Calculated properties

The added Co atom (originally bonded to 4 Cl) carrying 2 CO on CoCl2(10-14) with an extra CoCl2 formula unit (1.49 nm² cell) was studied in r2SCAN+rVV10, where its Bader charge of the Co atom equals 1.03 e, its total Bader charge of the ligands equals 0.00 e, its outward displacement of the Co atom equals 0.67 Å, its length of the Co atom's shortest bond to the surface equals 2.24 Å and its number of the Co atom's remaining bonds to the surface equals 3.

Within r²SCAN, the point defect Co_Mg in cubic magnesium zinc selenide (MgZn3Se4) in P-43m (an ordered alloy) is found to have a Bader charge of the Co atom (defect charge +1) of 0.91 e, a Bader charge of the Co atom (defect charge 0) of 0.84 e and a Bader charge of the Co atom (defect charge -1) of 0.54 e.

Within r²SCAN, interstitial Co in Zn2SnO4 in P4122 is found to have a Bader charge of the Co atom (defect charge +1) of 0.88 e.